{"compound": "Ca2W2N5", "space_group": "C2/m", "method": "r²SCAN", "theoretical E_gap [eV]": 0.00}
{"compound": "Ta3InC", "space_group": "Cmcm", "method": "r²SCAN", "bare plasma frequency ωpl [eV]": 3.27, "square root of the mean-square Fermi velocity [×10⁵ m/s]": 4.01, "ρ0λ product [×10⁻¹⁶ Ω m²]": 21.3, "smallest principal plasma frequency [eV]": 3.13, "ωp,max [eV]": 3.46, "ρ0λ along the best axis [×10⁻¹⁶ Ω m²]": 20.0}